Calculated properties

DFT-HSE06 gives a pair made of Ca on the Ga site and Fe on the Ga site (Ca_Ga–Fe_Ga) in wurtzite gallium(III) nitride (charge +1, spin 5/2, about Cs symmetry, nucleus: N with 3 Ga at 1.97 Å and 1 Ca at 2.31 Å, 5.3 Å from the atom with the most spin) (remark: the ground state is unsure) a principal ¹⁴N hyperfine value (smallest in size) of -1.74 MHz, a principal ¹⁴N hyperfine value (middle in size) of -1.75 MHz, a principal ¹⁴N hyperfine value (largest in size) of 19.4 MHz and a core-polarization part of the isotropic ¹⁴N hyperfine coupling of -7.17 MHz.